Calculated properties

GGA-PBEsol gives a neutral Ca interstitial in CaAg8Zn4 [No. 12] (supercell of 26 atoms) a density of states within about 0.4 eV of the Fermi energy of 0.327 states/eV per atom.